compound & symmetry & system & method & vacuum work function [eV] \\
\hline
Ti2GaGeC & P21/m & (10-2) surface & r2SCAN meta-GGA & 4.39 \\
RhPdBi2 & P-3m1 & (02-21) surface & r2SCAN+rVV10 & 4.34 \\
(110) half-Heusler CoMnSb surface & - & - & r2SCAN meta-GGA & 4.31 \\
(331) Heusler Co2FeGa surface & - & - & r2SCAN meta-GGA & 4.39 \\
(110) Ir2O6Rh surface & P4_2/mnm, no. 136 & - & r2SCAN meta-GGA & 6.19 \\
(112) AlGaNiPt5 surface & P4/mmm, no. 123 & - & r2SCAN meta-GGA & 5.04 \\
(10-13) BaCuGe surface & P6_3/mmc, no. 194 & - & DFT (PBEsol) & 2.77 \\
NiCuBe2 & Fm-3m & (111) surface, no spin & r2SCAN meta-GGA & 4.54 \\
(100) BaCo2P4 surface & I4/mmm, no. 139 & - & r2SCAN meta-GGA & 4.01 \\
(310) ThV26 surface & Im-3m, no. 229 & - & r2SCAN meta-GGA & 3.65 \\
(01-18) Mo2Ru2Ti3 surface & R-3m, no. 166 & - & r2SCAN meta-GGA & 3.63 \\
(0001) NRe2 surface & P6_3/mmc, no. 194 & - & r2SCAN meta-GGA & 5.79 \\
(10-10) covellite CuS surface & - & - & r2SCAN meta-GGA & 5.19 \\
(21-30) AgSe surface & P6_3mc, no. 186 & - & r2SCAN meta-GGA & 5.48 \\
YI2 & P-3m1 & (01-13) surface & r2SCAN+rVV10 & 3.28 \\
Zr4C2O & C2/m & (001) surface & r2SCAN meta-GGA & 3.46 \\